DFT results

r2SCAN gives a neutral Y vacancy in YCu2As2 (P-3m1) (30-atom cell) a mean density of states in a window of roughly ±0.4 eV centred on EF of 0.520 states/eV per atom. HSE06 predicts that a neutral Ne interstitial in HfZr6In (P-6m2) (24-atom cell) has a mean density of states in a window of roughly ±0.4 eV centred on EF of 0.600 states/eV per atom. vdW-DF3-opt2 predicts that F substituting for C in Mo2GaC (R3m) (1 in 7) has a mean density of states in a window of roughly ±0.4 eV centred on EF of 0.567 states/eV per atom. HSE06 gives Au at the Cu position (Au_Cu) (site 2 of 4) in Cu₁₀Sn₃ (P6₃/m, hexagonal) (1 of 20 replaced) a mean density of states in a window of roughly ±0.4 eV centred on EF of 0.184 states/eV per atom. r2SCAN+SOC gives Li at the Ag position (Li_Ag) (next to 3 In and 6 Sr) in AgInSr (P31m, trigonal) (1 of 9 replaced) a mean density of states in a window of roughly ±0.4 eV centred on EF of 0.560 states/eV per atom. r2SCAN gives Pt substituting for Rh in Y3RhZn2 (P4/mmm) (1 in 4) a mean density of states in a window of roughly ±0.4 eV centred on EF of 0.620 states/eV per atom. TM gives CsCl-type ruthenium aluminide a mean density of states in a window of roughly ±0.4 eV centred on EF of 0.752 states/eV per atom. mBEEF predicts that AlFe₉Ga₂ (P3̄m1, trigonal) has a mean density of states in a window of roughly ±0.4 eV centred on EF of 0.468 states/eV per atom, a spin polarization around the Fermi energy of -47.53 % and a maximum local spin moment of 2.502 μB. HSE06 gives YPtAs (P63/mmc) a mean density of states in a window of roughly ±0.4 eV centred on EF of 0.200 states/eV per atom. OFR2 gives Ti substituting for Np in Th3P4-type Np3As4 (I-43d) (16.7% Ti) a mean density of states in a window of roughly ±0.4 eV centred on EF of 1.141 states/eV per atom, a spin polarization around the Fermi energy of 74.85 %, a total spin moment per cell of 15.1 μB and a maximum local spin moment of 3.137 μB. PBEsol gives Ni at the Pd position (Ni_Pd) (next to 12 Pd) in FePd₇ (Fmmm, orthorhombic) (1 of 28 replaced) a mean density of states in a window of roughly ±0.4 eV centred on EF of 1.141 states/eV per atom, a spin polarization around the Fermi energy of -23.83 %, a total spin moment per cell of 22.44 μB and a maximum local spin moment of 3.331 μB. r2SCAN predicts that Cd₂Hg₄Mg₂Se₇Te (I4mm, tetragonal) has a mean density of states in a window of roughly ±0.4 eV centred on EF of 0.329 states/eV per atom. GAM gives Nb at the Ti position (Nb_Ti) (next to 2 As and 10 Ti) in AsTi₃ (I4̄, tetragonal) (1 of 24 replaced) a mean density of states in a window of roughly ±0.4 eV centred on EF of 0.883 states/eV per atom. r2SCAN predicts that neutral antisite Ga on the Ag sublattice (Ga_Ag) in Ag₆Ga₈In (R3̄, rhombohedral) (30 atoms/cell) has a mean density of states in a window of roughly ±0.4 eV centred on EF of 0.277 states/eV per atom. r2SCAN+D3(BJ)+SOC gives Bi₃Ca₅O₁₂ (P6̄2m, hexagonal) a mean density of states in a window of roughly ±0.4 eV centred on EF of 0.140 states/eV per atom. r2SCAN+D3(BJ) gives a neutral La interstitial in Mg2La2Sb2N (I4/mmm) (35-atom cell) a mean density of states in a window of roughly ±0.4 eV centred on EF of 0.389 states/eV per atom. PBEsol gives In at the Sc position (In_Sc) in rock salt scandium monosulfide (Fm3̄m, cubic) (1 of 27 replaced) a mean density of states in a window of roughly ±0.4 eV centred on EF of 0.477 states/eV per atom. r2SCAN+rVV10 gives Ru at the Rh position (Ru_Rh) in Rh₃W (P6₃/mmc, hexagonal) (1 of 18 replaced) a mean density of states in a window of roughly ±0.4 eV centred on EF of 0.650 states/eV per atom. HSE06 predicts that Pt at the Au position (Pt_Au) (site 1 of 4) in Au₄CuInSn₆ (R3, rhombohedral) (1 of 8 replaced) has a mean density of states in a window of roughly ±0.4 eV centred on EF of 0.332 states/eV per atom. PBEsol predicts that Mn at the Ti position (Mn_Ti) in NTiV₂ (P4/nmm, tetragonal) (1 of 8 replaced) has a mean density of states in a window of roughly ±0.4 eV centred on EF of 0.826 states/eV per atom, a spin polarization around the Fermi energy of 3.54 %, a total spin moment per cell of 1.805 μB and a maximum local spin moment of 2.019 μB. vdW-DF-cx gives La at the Sc position (La_Sc) (14-fold site) in AsCSc₃ (Cmcm, orthorhombic) (doped with 8.33% lanthanum) a mean density of states in a window of roughly ±0.4 eV centred on EF of 0.804 states/eV per atom. SCAN gives MoSi2-type AlCr₂ a mean density of states in a window of roughly ±0.4 eV centred on EF of 0.670 states/eV per atom. HSE06 gives Au at the Ag position (Au_Ag) in AgInNi₄ (F4̄3m, cubic) (1 of 4 replaced) (remark: not the ground state; doubtful) a mean density of states in a window of roughly ±0.4 eV centred on EF of 0.629 states/eV per atom. PBEsol+D3(BJ)-ATM predicts that a neutral missing Np atom (v_Np) (site 1 of 2) in NpPt₃ (P6₃/mmc, hexagonal) (32 atoms/cell) has a mean density of states in a window of roughly ±0.4 eV centred on EF of 1.896 states/eV per atom, a spin polarization around the Fermi energy of 83.63 %, a total spin moment per cell of 19.23 μB and a maximum local spin moment of 2.921 μB.